DFT results

a freestanding (110)-oriented cubic Fm-3m HfO2 thin film with a thickness of 12 cation layers (adsorbate-free, no symmetry breaking allowed) was studied in r2SCAN+rVV10 (remark: not checked against measurements; keeps its phase only while its symmetry is held; the k-mesh can miss a band edge), where its ionisation energy (mean of both faces) equals 5.11 eV, its electron affinity averaged over both surfaces equals 1.51 eV and its computed band gap (counting any surface states) equals 3.60 eV. Within one-shot HSE06 on r2SCAN+rVV10 orbitals and geometries, a free-standing (110) film of 16 cation layers cut from monoclinic (P21/c) Hf0.5Zr0.5O2 (Hf and Zr in alternate planes, bare) (remark: not checked against measurements; the k-mesh can miss a band edge) is found to have an ionization energy of the surface with the higher vacuum level of 6.72 eV, an ionisation energy on the lower-vacuum-level side of 6.55 eV, an electron affinity (E_vac − EC), higher-E_vac face of 1.61 eV, an EA (lower-vacuum-level face) of 1.45 eV and a computed band gap (counting any surface states) of 5.10 eV. Within one-shot HSE06 on r2SCAN+rVV10 orbitals and geometries, a free-standing (011) film of 8 cation layers cut from antipolar orthorhombic (Pbca) ZrO2 (indexed on a 10.1 × 5.3 × 5.1 Å cell, bare) (remark: this method missed its lab check; the k-mesh can miss a band edge) is found to have an average bulk-referenced IP of the two surfaces of 7.59 eV. a freestanding anatase (I41/amd) TiO2 (112) slab with 6 cation layers (after adsorption of 2 H2O per 29 Å² on each of the two surfaces) was studied in HSE06 on r2SCAN+rVV10 geometries (remark: not checked against measurements; sensitive to the arrangement of H; the k-mesh can miss a band edge), where its ionisation energy (mean of both faces) equals 7.33 eV, its electron affinity averaged over both surfaces equals 3.48 eV and its computed band gap (counting any surface states) equals 3.84 eV. an unsupported (100) nanosheet of 6 cation layers taken from cubic rock-salt MgO (Fm-3m) (unpassivated) was studied in r2SCAN+rVV10 (remark: not checked against measurements; the k-mesh can miss a band edge), where its ionisation energy (mean of both faces) equals 5.47 eV, its electron affinity averaged over both surfaces equals 1.23 eV and its computed band gap (counting any surface states) equals 4.25 eV. Within one-shot HSE06 on r2SCAN+rVV10 orbitals and geometries, a free-standing (100) film of 6 cation layers cut from θ (C2/m) Al2O3 (indexed on a 11.8 × 2.9 × 5.6 Å cell, 2×1 cell, with 1 NH3 taken up on each face per 33 Å² cell) (remark: this method missed its lab check; sensitive to the arrangement of H; the k-mesh can miss a band edge) is found to have an average bulk-referenced IP of the two surfaces of 5.20 eV.